Calculated properties

## Rb2Mg(SO4)2·6H2O (space group P21/c)
r²SCAN shifted to the HSE06 gap results
refractive index at long wavelengths: 1.49
electronic permittivity: 2.22
refractive index at 589 nm: 1.50
birefringence at long wavelengths: 0.010
birefringence at 589 nm: 0.011
Abbe number: 86
measured: refractive index 1.465 (monoclinic Tutton's salt, single crystal, at 656.3 nm, least principal value)

## K₁₀O₃I₄ (space group I4/mmm)
r²SCAN+rVV10 results
electron mass (in the ab plane): 0.35 m_e
electron mass (along c): 0.39 m_e

## C₁₈H₁₅N₅O (space group P1̄)
r²SCAN with spin–orbit coupling results
valence spin splitting: 0.00 meV
valence spin splitting coefficient α: 0.00 eV Å
conduction spin splitting: 0.00 meV
conduction spin splitting coefficient α: 0.00 eV Å

## pseudo-scheelite CsReO₄
r2SCAN results
distance to the next valence band: 0.00 eV

## Au₄ZnSn (space group P2/m)
r2SCAN results
permittivity at 633 nm (ε1): -19
permittivity at 633 nm (ε2): 15

## GdDySe₂I₂ (space group Pmm2)
r²SCAN+rVV10 results
energy of formation: -1.93 eV/atom

## CaPd₁₂Sn₃ (space group P4/mmm)
r2SCAN results
nearest neighbours (Pd–Sn): 2.78 Å
nearest neighbours (Pd–Pd): 2.80 Å
nearest neighbours (Ca–Pd): 2.85 Å

## NiCu (space group P4/nmm)
r2SCAN results
volume: 11.0 Å³/atom

## Rb₅TaS₄F₂ (space group Amm2)
r²SCAN+rVV10 results
nearest neighbours (Ta–S): 2.27 Å
nearest neighbours (Rb–F): 2.66 Å

## NpTaO₄ (space group P2/c)
r²SCAN+U results
energy above hull: 0.0 meV/atom
density: 9.94 g/cm³

## CuAl (space group P2₁3)
r2SCAN results
electrons per atom (filled shells, Cu 3d): 9.7
band centre from the Fermi level (filled shells, Cu 3d): -4.29 eV
electrons per atom (filled shells, Al 3p): 2.5
band centre from the Fermi level (filled shells, Al 3p): -4.54 eV

## CsCuPS₃ (space group P2₁/c)
HSE06 results
calculated least direct gap: 3.37 eV
calculated band gap with spin-orbit coupling: 3.30 eV

## Cs₂CoO₃ (space group Cmce)
HSE06 results
sizes of the largest moments within atomic spheres (Co): 2.96 μB
sizes of the largest moments within atomic spheres (O): 0.50 μB

## TaCoRuIn (space group F4̄3m)
r2SCAN results
unscreened plasma energy of free electrons: 2.89 eV
lowest plasmon: 14.90 eV
sunlight absorbed by an opaque piece: 50 %
daylight through a 10 nm film: 18 %
mean interband ε2 from 800 to 2500 nm: 18

## Y₂SiO₄Se (space group Pbcm)
r²SCAN shifted to the HSE06 gap results
refractive index at 589 nm (along a): 2.25
refractive index at 589 nm (along b): 2.24
refractive index at 589 nm (along c): 2.21

## BaYCuS₃ (space group P2₁/m)
r2SCAN results
volume: 24.3 Å³/atom

## Tl₂TaF₇ (space group C2/c)
r2SCAN results
electrons per atom (filled shells, Tl 6s): 1.9
band centre from the valence band top (filled shells, Tl 6s): -1.43 eV
electrons per atom (filled shells, Tl 6p): 0.4
band centre from the valence band top (filled shells, Tl 6p): -3.08 eV
electrons per atom (filled shells, Ta 5d): 2.0
band centre from the valence band top (filled shells, Ta 5d): -4.65 eV

## monoclinic RbTaO₃ (space group C2/m)
r2SCAN results
electrons per atom (filled shells, Rb 4p): 6.0
band centre from the valence band top (filled shells, Rb 4p): -9.08 eV
electrons per atom (filled shells, Ta 5d): 2.4
band centre from the valence band top (filled shells, Ta 5d): -3.28 eV
electrons per atom (filled shells, O 2p): 5.0
band centre from the valence band top (filled shells, O 2p): -1.91 eV

## AgCu4(PO4)3 (space group C2/c)
r²SCAN shifted to the HSE06 gap results
refractive index at 589 nm (at 5° from c): 1.77
refractive index at 589 nm (nearly perpendicular to the bc plane): 2.04
refractive index at 589 nm (along b): 2.08

## V₆ZnGa (space group Amm2)
r2SCAN results
net moment: 0.00 μB/atom

## LaRhCuGa₂ (space group P4/nmm)
r2SCAN results
field gradient Vzz (Cu): -0.20 ×10²¹ V/m²
field gradient's asymmetry (Cu): 0.00
quadrupole coupling size (Cu): 1.07 MHz
highest NQR line (Cu): 0.536 MHz

## Cs₅NbS₄Br₂ (space group Amm2)
r²SCAN with spin–orbit coupling results
valence spin splitting: 3 meV
conduction spin splitting: 0.00 meV

## Mg₄HfPt₅ (space group P4/mmm)
r2SCAN results
reflectance (450 nm): 48 %
reflectance (550 nm): 65 %
reflectance (633 nm): 71 %
reflectance (650 nm): 72 %

## SrPt2Ge2 (space group I4/mmm)
r2SCAN results
reflectance (450 nm): 37 %
reflectance (550 nm): 53 %
reflectance (633 nm): 65 %
reflectance (650 nm): 67 %

## Rb₃Sn₂I₅Br₂ (space group I4/mmm)
r²SCAN+rVV10 results
nearest neighbours (Sn–Br): 2.82 Å
nearest neighbours (Sn–I): 3.08 Å
nearest neighbours (Rb–Br): 3.32 Å
nearest neighbours (Rb–I): 3.82 Å

## Hf₃Ru₄Sb (space group R3̄m)
r2SCAN results
field gradient Vzz (Sb): -0.86 ×10²¹ V/m²
field gradient's asymmetry (Sb): 0.00
quadrupole coupling size (Sb): 11.3 MHz
highest NQR line (Sb): 3.39 MHz

## Ca₃Rh₂Ga₉ (space group Immm)
r2SCAN results
mean Bader charge (Ca): 1.35 e
mean Bader charge (Rh): -0.89 e
mean Bader charge (Ga): -0.25 e

## NaZn₂(HPO₄)(PO₄) (space group P1̄)
r2SCAN results
energy of formation: -2.13 eV/atom

## Sr₂Pt₅Au₅ (space group Pmmm)
r2SCAN results
nearest neighbours (Pt–Pt): 2.74 Å
nearest neighbours (Pt–Au): 2.75 Å
nearest neighbours (Sr–Au): 3.13 Å

## Ac₂TlIn (space group Fm3̄m)
r2SCAN results
electrons per atom (filled shells, Ac 6d): 2.1
band centre from the Fermi level (filled shells, Ac 6d): -2.07 eV
electrons per atom (filled shells, Ac 5f): 0.3
band centre from the Fermi level (filled shells, Ac 5f): -2.13 eV
electrons per atom (filled shells, Tl 6s): 1.3
band centre from the Fermi level (filled shells, Tl 6s): -6.71 eV

## NaLi₂TiBr₆ (space group P1)
r²SCAN+U+rVV10 results
nearest neighbours (Ti–Br): 2.59 Å
nearest neighbours (Li–Br): 2.63 Å
nearest neighbours (Na–Br): 2.83 Å

## CaIn₃Sn (space group Cmcm)
r2SCAN results
states at Fermi level with spin-orbit coupling: 0.36 per eV per atom